Calculated properties

| compound | theory | remark | result |
|---|---|---|---|
| Fm-3m GdSb(100) on Fm-3m ZrN(100) | r2SCAN+rVV10 | - | interface separation energy 1.15 J/m2; minimum interfacial distance 2.70 Å; contact potential difference Φ(film) − Φ(substrate) 1.96 eV |
| V(110)/HfO2(001) (baddeleyite type) | r2SCAN+rVV10 | this method failed a lab check: a work of adhesion's change between two substrates | work of interfacial separation per unit area 2.75 J/m2; work of adhesion (capped at twice the metal surface energy) 2.75 J/m2; Young's contact angle 93.3 ° |